We ran r²SCAN on zinc substituting for aluminum (next to 3 Al, 3 Cu, 3 Ni and 1 Pt) in rhombohedral PtNiCuAl3 in R3m (1 in 12) and found that its substitution energy E_sub is 0.7 eV.

We ran revTPSS on copper substituting for chromium in orthorhombic chromium monoboride (CrB) in Cmcm (1 in 12) (remark: doubtful: it includes the strain energy of another functional's geometry) and found that its substitution energy E_sub is 1.9 eV.

When strontium substituting for barium in hexagonal BaAgBi in P63/mmc (1 in 8) is calculated with GGA-PBEsol, the substitution energy E_sub is 0.2 eV.

When indium substituting for zinc (site 5 of 6) in monoclinic ordered Cd0.25Zn0.75O in Cm (1 in 12) is calculated with GGA-PBE, the substitution energy E_sub is 0.2 eV.

When indium substituting for silicon in hexagonal ordered Ge1.5Si1.5N4 in P-6 (1 in 6) is calculated with GGA-PBE (remark: doubtful: it includes the strain energy of another functional's geometry), the substitution energy E_sub is 5.4 eV.

We ran GGA-PBEsol on hydrogen substituting for oxygen (site 4 of 4) in orthorhombic KLaTi2O6 in Pmm2 (1 in 24) and found that its substitution energy E_sub is 3.7 eV.

When phosphorus substituting for germanium (site 4 of 6) in monoclinic Ge6Si in C2/m (1 in 36) is calculated with SevenNet-l3i5 (machine-learned potential), the substitution energy E_sub is 0.1 eV.

We ran MACE-MPA-0 (machine-learned potential) on boron substituting for zinc in trigonal ordered Cd0.5Zn0.5Te in P3m1 (under +1.5% of biaxial strain in the (0001) plane, 1 in 9) and found that its substitution energy E_sub is 3.1 eV.

When Se substituting for Te (site 3 of 4) in MoTe2 in P21/m (1 in 16) is calculated with DFT-LDA (remark: doubtful: it includes the strain energy of another functional's geometry), the substitution energy E_sub is -0.6 eV.

When vanadium substituting for tantalum in rhombohedral Ta2NbC2 in R-3m (1 in 14) is calculated with PET-OMat-S (machine-learned potential), the substitution energy E_sub is 0.4 eV.

We ran SevenNet-0+D3(BJ) (machine-learned potential) on sulfur substituting for bromine in P-gold monobromide (under +1.2% of biaxial strain in the (001) plane, 1 in 16) and found that its substitution energy E_sub is 0.9 eV.

We ran DFT-LDA on bismuth substituting for tellurium in cubic ordered Hg0.75Zn0.25Te in P-43m (1 in 16) (remark: doubtful: it includes the strain energy of another functional's geometry) and found that its substitution energy E_sub is 1.3 eV.

We ran GGA-PBE on In substituting for Al (site 1 of 3) in GaAlN2 in Cm (1 in 9) (remark: doubtful: it includes the strain energy of another functional's geometry) and found that its substitution energy E_sub is 3.3 eV.

We ran r²SCAN on Ga substituting for Sn in zinc-blende SnC in F-43m (1 in 16) and found that its substitution energy E_sub is 0.1 eV.

We ran r2SCAN+rVV10 on molybdenum substituting for niobium (site 2 of 4) in triclinic ordered NbAs0.5P0.5 in P1 (1 in 12) (remark: doubtful: it includes the strain energy of another functional's geometry) and found that its substitution energy E_sub is 1.0 eV.

When bismuth substituting for arsenic in ilmenite-type lithium metaarsenate (1 in 8) is calculated with RPBE+D3 (remark: doubtful: it includes the strain energy of another functional's geometry), the substitution energy E_sub is 2.2 eV.

When bismuth substituting for silicon (site 2 of 2) in orthorhombic ordered Si0.5Ge0.5 in I212121 (1 in 16) is calculated with WC (remark: doubtful: it includes the strain energy of another functional's geometry), the substitution energy E_sub is 1.5 eV.

We ran MACE-MPA-0 (machine-learned potential) on iron substituting for niobium in cubic NbNiSi in F-43m (1 in 8) and found that its substitution energy E_sub is 1.0 eV.

When P substituting for O (site 2 of 3) in Te2GeO6 in P21/c (1 in 24) is calculated with GGA-PBEsol, the substitution energy E_sub is 4.7 eV.

When tin substituting for arsenic in tetragonal Y2AsBr3 in P4/mmm (1 in 4) is calculated with DFT-LDA, the substitution energy E_sub is 1.1 eV.

We ran BLYP on iodine substituting for selenium in antifluorite dilithium selenide in Fm-3m (1 in 16) (remark: doubtful: it includes the strain energy of another functional's geometry) and found that its substitution energy E_sub is 3.0 eV.

We ran GGA-PBEsol on oxygen substituting for fluorine in rutile-type vanadium difluoride (under +0.5% of biaxial strain in the (001) plane, 1 in 16) and found that its substitution energy E_sub is -0.6 eV.

We ran PET-OMAD-S (machine-learned potential) on In substituting for Si in GeSiC2 in R3m (1 in 7) and found that its substitution energy E_sub is 2.1 eV.

We ran MS2 on gallium substituting for aluminum in tetragonal NaAlSi in P4/nmm (under +0.75% of biaxial strain in the (001) plane, 1 in 8) (remark: doubtful: it includes the strain energy of another functional's geometry) and found that its substitution energy E_sub is 0.4 eV.